Calculated properties

Crystal & Symmetry & System & Functional & Result \\
\hline
O7 Ru1 Te1 Ti1 & P2$_1$/c & - & r2SCAN+rVV10 & density 5.97 g/cm³; energy above competing phases 1 meV/atom; cohesive energy 5.19 eV/atom \\
Co1 Cr1 P3 Pd1 Sr1 & Cmc2$_1$ & - & r2SCAN & density 5.45 g/cm³; energy above competing phases 171 meV/atom; cohesive energy 4.09 eV/atom; states at Fermi level 0.47 per eV per atom \\
Al4Si13 & R3m & no spin & r2SCAN & density 2.25 g/cm³; cohesive energy 4.24 eV/atom; states at Fermi level 0.168 per eV per atom \\
lithium iron osmium oxide Li$_2$Fe$_2$Os$_2$O$_9$ & P$\bar{3}$c1 & - & r2SCAN & density 7.16 g/cm³; energy above competing phases 29 meV/atom; cohesive energy 5.17 eV/atom \\
LaCmAu$_2$ & Amm2 & - & r2SCAN & density 12.25 g/cm³; energy above competing phases 11 meV/atom; cohesive energy 4.49 eV/atom; states at Fermi level 0.63 per eV per atom \\
gallium titanium oxide Ga$_5$TiO$_4$ & P6$_3$/mmc & - & r2SCAN & density 5.84 g/cm³; energy above competing phases 177 meV/atom; cohesive energy 4.55 eV/atom; states at Fermi level 0.16 per eV per atom \\
calcium lanthanum aluminum arsenide Ca$_3$LaAlAs$_4$ & Pnnm & - & r2SCAN & density 4.12 g/cm³; energy above competing phases 55 meV/atom; cohesive energy 4.15 eV/atom \\
ordered IrAs$_{0.5}$P$_{1.5}$ & P2$_1$ & - & r2SCAN+rVV10 & density 9.72 g/cm³; cohesive energy 5.54 eV/atom \\
scandium germanide Sc$_3$Ge$_2$ & P6$_3$/mmc & - & r2SCAN & density 4.68 g/cm³; energy above competing phases 36 meV/atom; cohesive energy 4.86 eV/atom; states at Fermi level 0.50 per eV per atom \\
calcium iron titanium oxide CaFe$_3$Ti$_4$O$_{12}$ & Im$\bar{3}$ & - & r2SCAN+U & density 4.69 g/cm³; energy above competing phases 29 meV/atom \\
manganese aluminum tin silicide Mn$_3$Al$_2$Sn$_5$Si$_4$ & P4/mmm & - & r2SCAN & density 6.10 g/cm³; energy above competing phases 113 meV/atom; cohesive energy 3.78 eV/atom; states at Fermi level 0.35 per eV per atom \\
scandium gallium oxide ScGaO$_2$ & R$\bar{3}$m & - & r2SCAN & density 4.66 g/cm³; energy above competing phases 249 meV/atom; cohesive energy 5.74 eV/atom; states at Fermi level 0.09 per eV per atom \\